Calculated properties

At the PBEsol level, an atomically thin sheet of Sn3CdO4 (+2% uniaxial strain in its plane, at right angles to a shortest lattice vector) (remark: doubtful) shows a hole conductivity effective mass (directional harmonic mean) of 3.490 m_0.
According to AM05, PbSi4C5 (space group I-4) has a hole conductivity effective mass (directional harmonic mean) of 0.487 m_0.
At the rev-vdW-DF2 level, Sc2Ge2O5 (space group P-3m1) (remark: doubtful) shows a hole conductivity effective mass (directional harmonic mean) of 1.839 m_0.
At the PBE level, vacancy-ordered double perovskite SnCs2Cl6 (remark: doubtful) shows a hole conductivity effective mass (directional harmonic mean) of 2.288 m_0.
At the PBE level, an atomically thin sheet of Mo2WS6 (+3.6% biaxial strain in its plane) shows a hole conductivity effective mass (directional harmonic mean) of 1.887 m_0, a strain-induced change in total energy of 35.95 meV per atom and a mean normal membrane stress (tension positive) of 5.236 N/m.
According to vdW-DF-C09, ordered Sn0.25Si0.5Ge0.25O2 (space group P1) (remark: doubtful) has a hole conductivity effective mass (directional harmonic mean) of 3.123 m_0.
According to PBE, GaCuSTe (space group I212121) (-1.6% biaxial strain in the (010) plane) (remark: doubtful: the gap is so narrow that the bands may be inverted) has a hole conductivity effective mass (directional harmonic mean) of 0.116 m_0.
At the r2SCAN level, ordered Hf0.5Ti0.5SiO4 (space group Pmmm) (-4.5% biaxial strain in the (010) plane, other dimensions held) shows a hole conductivity effective mass (directional harmonic mean) of 1.973 m_0 and a mean in-plane normal stress in the tension-positive convention of -40.58 GPa.
At the optB88-vdW level, ordered W0.5Mo0.5SeTe (space group P3m1) (+6.75% shear strain between [11-20] and [0001]) shows a hole conductivity effective mass (directional harmonic mean) of 1.095 m_0, a strain-induced change in total energy of 3.925 meV per atom and a σ_shear of 0.656 GPa.
According to PBEsol, Al2LuYO6 (space group P21/c) has a hole conductivity effective mass (directional harmonic mean) of 1.162 m_0.
At the LDA level, HfGeO4 (space group P-4m2) (remark: doubtful) shows a hole conductivity effective mass (directional harmonic mean) of 1.671 m_0.
At the PBEsol level, an atomically thin sheet of ordered WTe0.5Se1.5 shows a hole conductivity effective mass (directional harmonic mean) of 0.470 m_0.
At the SCAN level, PbSnBr4 (space group P2/m) (+5.4% shear strain between [010] and [001]) (remark: doubtful) shows a hole conductivity effective mass (directional harmonic mean) of 0.975 m_0.
According to RPBE+U, delafossite-type TaCuN2 (+1.6% biaxial strain in the (10-10) plane) has a hole conductivity effective mass (directional harmonic mean) of 0.331 m_0.
At the GLLB-SC level, Ta3NbN4O4 (space group Cm) (-2% biaxial strain in the (100) plane) (remark: doubtful) shows a hole conductivity effective mass (directional harmonic mean) of 1.367 m_0.
At the PBE level, Al2InN3 (space group Cm) shows a hole conductivity effective mass (directional harmonic mean) of 0.578 m_0.
According to LAK, Ge3Si3N8 (space group P-6) (+1.6% biaxial strain in the (0001) plane) (remark: doubtful) has a hole conductivity effective mass (directional harmonic mean) of 2.721 m_0.
According to PBE+D3(BJ), CsMgF3 (space group Pm-3m) (+3% uniaxial strain along [111], other dimensions held) has a hole conductivity effective mass (directional harmonic mean) of 1.375 m_0, a strain-induced change in total energy of 4.555 meV per atom and a uniaxial stress (tension positive) of 3.717 GPa.
According to GFN1-xTB (tight binding), Mo3WS8 (space group Imm2) (remark: doubtful: it relaxed to a cell whose proportions differ from the given one's by over 8%) has a hole conductivity effective mass (directional harmonic mean) of 0.942 m_0, a G_H of 27.92 GPa, a Young's modulus (Voigt–Reuss–Hill average) of 71.80 GPa and a Poisson's ratio (Hill) of 0.286.
At the PBE+D3 level, ordered GaTe0.25Se0.5S0.25 (space group R3m) (+1.2% biaxial strain in the (0001) plane) shows a hole conductivity effective mass (directional harmonic mean) of 0.175 m_0.
At the PBE level, ordered AlP0.5As0.5 (space group R3m) shows a hole conductivity effective mass (directional harmonic mean) of 0.306 m_0, a G_H of 43.27 GPa, a Young's modulus (Voigt–Reuss–Hill average) of 108.8 GPa, a stiffness matrix element C11 of 140.3 GPa and a stiffness matrix element C12 of 46.01 GPa.
At the PBE level, Sn3Ni3Ti2Hf (space group Imm2) (+0.8% uniaxial strain along [001]) shows a hole conductivity effective mass (directional harmonic mean) of 0.813 m_0, a strain-induced change in total energy of 0.615 meV per atom and a uniaxial stress (tension positive) of 1.463 GPa.
At the PBE level, Al2Ga2GeO8 (space group C2/m) (+2.4% uniaxial strain along [001], other dimensions held) (remark: doubtful) shows a hole conductivity effective mass (directional harmonic mean) of 3.494 m_0.
According to LDA, ordered Ba0.5Sr0.5HfO3 (space group P4/nbm) (remark: doubtful) has a hole conductivity effective mass (directional harmonic mean) of 1.965 m_0.
At the PBEsol level, ordered Mg0.25Cd0.5Hg0.25Te (space group Cm) (+1.2% uniaxial strain along [001]) shows a hole conductivity effective mass (directional harmonic mean) of 0.161 m_0, a strain-induced change in total energy of 0.535 meV per atom and a uniaxial stress (tension positive) of 0.461 GPa.
At the PBEsol level, SnZrMg4O8 (space group P2/m) (+4.5% biaxial strain in the (001) plane) (remark: doubtful) shows a hole conductivity effective mass (directional harmonic mean) of 1.083 m_0.
At the GFN1-xTB (tight binding) level, Cu5AgI6 (space group Pm) (+1.5% uniaxial strain along [010], other dimensions held) shows a hole conductivity effective mass (directional harmonic mean) of 0.877 m_0, a strain-induced change in total energy of 1.606 meV per atom and a uniaxial stress (tension positive) of 1.111 GPa.
At the PW91 level, HfZr2O6 (space group C2) (-2% uniaxial strain along [001]) (remark: doubtful) shows a hole conductivity effective mass (directional harmonic mean) of 2.167 m_0.
At the PBE level, SnHf2Sr3O9 (space group P4/mmm) (+3.6% shear strain between [110] and [001]) shows a hole conductivity effective mass (directional harmonic mean) of 1.349 m_0, a strain-induced change in total energy of 4.633 meV per atom and a σ_shear of 2.934 GPa.
At the PBEsol level, AlBi3O6 (space group R3) (remark: doubtful) shows a hole conductivity effective mass (directional harmonic mean) of 1.577 m_0.
According to PBE, Zn2MgSe3 (space group P3m1) has a hole conductivity effective mass (directional harmonic mean) of 0.281 m_0, a G_H of 22.11 GPa, a Young's modulus (Voigt–Reuss–Hill average) of 58.08 GPa, a stiffness matrix element C11 of 87.20 GPa and a stiffness matrix element C12 of 36.37 GPa.
At the PBE level, ordered ScIn0.5Ga0.5O3 (space group R3) (-3% uniaxial strain along [0001]) (remark: doubtful) shows a hole conductivity effective mass (directional harmonic mean) of 1.348 m_0.